r2SCAN on HSE06 geometries run on InGaZnO4 (P2/m, No. 10), Sn–vacancy defect pair (SnIn–VIn), Ga and Zn ordered in rows, charge -1, spin 1/2, on the In site with 6 O at a mean 2.19 Å and the In site with 6 O at a mean 2.19 Å, about C1 symmetry, nucleus: Ga with 5 O at 1.87 to 2.16 Å, 4.8 Å from the atom with the most spin finished: nuclear quadrupole coupling constant (NQCC) of gallium-69 = 8.02 MHz, Voronoi spin population of the atom = 0.000 electrons
r2SCAN on HSE06 geometries run on β-Ga2O3 (C2/m), vacancy of Ga, charge 0, spin 1/2, on the Ga site with 4 O at a mean 1.84 Å, about C1 symmetry, nucleus: Ga with 5 O at 1.87 to 2.08 Å, part of the defect, 3.19 Å from the atom with the most spin (remark: this charge is never the stable one) finished: nuclear quadrupole coupling constant (NQCC) of gallium-69 = -26.2 MHz, Voronoi spin population of the atom = -0.001 electrons